Simulation summary

At the r2SCAN level, Nb4Pd (space group Fmmm, #69) shows an elastic stiffness constant C44 of 47.2 GPa, an elastic stiffness constant C55 of 55.4 GPa and an elastic stiffness constant C66 of 53.6 GPa.
According to r2SCAN, CaYIr (space group C2/m) has an elastic stiffness constant C11 of 40.4 GPa, an elastic stiffness constant C12 of 39.5 GPa, an elastic stiffness constant C13 of 30.3 GPa, an elastic stiffness constant C22 of 90.1 GPa, an elastic stiffness constant C23 of 48.7 GPa and an elastic stiffness constant C33 of 120 GPa.
According to r2SCAN, Mn2VGe (space group P4/mmm, #123) has an elastic stiffness constant C11 of 185 GPa, an elastic stiffness constant C12 of 28.2 GPa, an elastic stiffness constant C13 of 78.4 GPa, an elastic stiffness constant C33 of 113 GPa, an elastic stiffness constant C44 of 99.2 GPa and an elastic stiffness constant C66 of 57.7 GPa.
According to r2SCAN+rVV10, PtS2 (platinum(IV) sulfide) (space group R-3m, #166) has an elastic stiffness constant C11 of 179 GPa, an elastic stiffness constant C12 of 57.5 GPa, an elastic stiffness constant C13 of 16.3 GPa, an elastic stiffness constant C33 of 35.9 GPa, an elastic stiffness constant C44 of 9.1 GPa and an elastic stiffness constant C14 of -1.8 GPa.